DFT results

bare GaN (10-10) substrate, N atom (bonded to 3 H, and to Ga of the surface; donating an H bond to N) of intact adsorbed NH3, coverage 1.01 × 10¹⁴ cm⁻²
functional: r2SCAN+rVV10
shortest bond length N-H: 1.01 Å
longest bond length N-H: 1.05 Å
bond length N-Ga (to the surface): 2.05 Å
hydrogen-bond length from H to its acceptor (donated to N): 1.88 Å
height above the adsorbate-free surface's top heavy atom: 1.7 Å